DFT results

With r²SCAN, we obtain for KMoO2(AsO4) [#62] (at 300 K) a lattice component of thermal conductivity (κl) of 1.7 W/m-K, a lattice thermal conductivity without isotope scattering of 1.7 W/m-K, a κ_lat (grain size 100 nm) of 1.5 W/m-K, a lattice contribution to the thermal diffusivity of 0.75 mm²/s, a volumetric specific heat at constant volume of 2.21 MJ/(m³ K) and a heat-capacity-weighted anharmonic phonon linewidth as a percentage of frequency of 3.7.
With r2SCAN+U, we obtain for Mn3Cr3O8 [#12] (at 300 K) a lattice thermal conductivity κL in the a direction of 22 W/m-K, a lattice thermal conductivity along the b axis of 22 W/m-K and a c-axis phonon thermal conductivity kph of 24 W/m-K.